DFT results

GeO [P213]; DFT-PBEsol; highest zone-centre vibration of the computed cell 447.8 cm⁻¹
Al$_4$In$_2$AgLi$_5$Se$_{12}$ [#82]; DFT-PBEsol; highest zone-centre vibration of the computed cell 381.5 cm⁻¹; energy of mixing from Ag3InAl2Se6 and Li3InAl2Se6 in the I-4 structure -0.141 meV/atom; hole mass (harmonic mean over directions) 2.646 m_e
B1 ZnO; DFT-PBEsol; highest zone-centre vibration of the computed cell 235.9 cm⁻¹
K2SnCl6 [P-3m1]; DFT-HSE06; highest zone-centre vibration of the computed cell 311.0 cm⁻¹
HgSiSe [#31]; DFT-r2SCAN; highest zone-centre vibration of the computed cell 308.9 cm⁻¹
arsenopyrite-type FeAsTe; MACE-MPA-0 (machine-learned potential); highest zone-centre vibration of the computed cell 267.0 cm⁻¹
Cu$_4$Cs$_4$Te$_3$Se [#8]; DFT-r2SCAN; highest zone-centre vibration of the computed cell 305.0 cm⁻¹; energy of mixing from CsCuSe and CsCuTe in the Cmcm structure 3.683 meV/atom
ZnHgMg$_2$TeSe$_3$ [#25]; DFT-r2SCAN; highest zone-centre vibration of the computed cell 288.7 cm⁻¹; energy of mixing from Mg2HgZnTe4 and Mg2HgZnSe4 in the Pmm2 structure 14.60 meV/atom
Zn$_2$Hg$_2$Se$_3$Te [#5]; DFT-r2SCAN; highest zone-centre vibration of the computed cell 210.2 cm⁻¹
KRbTiF4Cl2 [Cm]; DFT-r2SCAN; highest zone-centre vibration of the computed cell 598.6 cm⁻¹; energy of mixing from Rb2TiF4Cl2 and K2TiF4Cl2 in the C2/m structure 3.082 meV/atom
tetragonal FeCo; PET-OMat-S (machine-learned potential); highest zone-centre vibration of the computed cell 292.1 cm⁻¹
Ti2Ge [I4/mcm]; PET-OMat-S (machine-learned potential); highest zone-centre vibration of the computed cell 333.3 cm⁻¹
CdSiN$_2$ [#122]; MACE-MPA-0+D3(BJ) (machine-learned potential); highest zone-centre vibration of the computed cell 854.0 cm⁻¹
In$_3$Al$_2$Ga$_2$P$_7$ [#44]; DFT-HSE06; highest zone-centre vibration of the computed cell 438.2 cm⁻¹; energy of mixing from Ga2Al5P7 and Ga2In5P7 in the Imm2 structure 2.643 meV/atom
Al$_2$Sc$_2$InN$_5$ [#44]; DFT-HSE06; highest zone-centre vibration of the computed cell 728.1 cm⁻¹
InScSb$_2$Se$_6$ [#6]; r2SCAN+D3(BJ); highest zone-centre vibration of the computed cell 259.0 cm⁻¹; energy of mixing from ScSbSe3 and InSbSe3 in the P21/m structure 6.240 meV/atom
Bi$_2$HgCdAs$_2$ [#6]; MACE-MPA-0 (machine-learned potential); highest zone-centre vibration of the computed cell 146.1 cm⁻¹
Sn$_2$Sc$_2$O$_7$ [#12]; DFT-r2SCAN; highest zone-centre vibration of the computed cell 969.2 cm⁻¹
InBaSb [#36]; DFT-PBEsol; highest zone-centre vibration of the computed cell 134.9 cm⁻¹
2H-AlAuO$_2$; DFT-r2SCAN; highest zone-centre vibration of the computed cell 796.3 cm⁻¹
AgHg2InSe4 [I-42m]; DFT (LDA); highest zone-centre vibration of the computed cell 206.7 cm⁻¹
Pt$_2$Ta$_3$ [#69]; PET-OMat-S (machine-learned potential); highest zone-centre vibration of the computed cell 175.5 cm⁻¹
Ga$_4$PNAs$_2$ [#6]; DFT-PBEsol; highest zone-centre vibration of the computed cell 549.1 cm⁻¹; energy of mixing from Ga2NAs and Ga2PAs in the Pmc21 structure 49.53 meV/atom
ZnSe [#136]; DFT-r2SCAN; highest zone-centre vibration of the computed cell 228.6 cm⁻¹
InMgBr$_2$Cl [#123]; DFT-PBEsol; highest zone-centre vibration of the computed cell 337.4 cm⁻¹
Si6GeC5 [P31m]; DFT-r2SCAN; highest zone-centre vibration of the computed cell 811.8 cm⁻¹; energy of mixing from SiC and SiGe in the P63mc structure 228.0 meV/atom
GaP [#136]; PET-OMat-S+D3(BJ) (machine-learned potential); highest zone-centre vibration of the computed cell 396.1 cm⁻¹
Bi$_2$Te$_2$S [#12]; DFT (LDA); highest zone-centre vibration of the computed cell 196.4 cm⁻¹
Zn$_3$PbTeSe$_2$S [#6]; DFT-HSE06; highest zone-centre vibration of the computed cell 304.3 cm⁻¹; energy of mixing from PbZn3TeSe3 and PbZn3TeS3 in the Pm structure -9.157 meV/atom
Rh$_3$P$_3$ICl$_5$ [#157]; r2SCAN+D3(BJ); highest zone-centre vibration of the computed cell 607.9 cm⁻¹; energy of mixing from RhPCl2 and RhPI2 in the P3m1 structure 6.014 meV/atom
ordered Zn$_{0.5}$Cd$_{0.5}$N$_6$ [#1]; DFT-r2SCAN; highest zone-centre vibration of the computed cell 2226 cm⁻¹
NiFe$_2$ [#12]; MEAM (force field); highest zone-centre vibration of the computed cell 277.2 cm⁻¹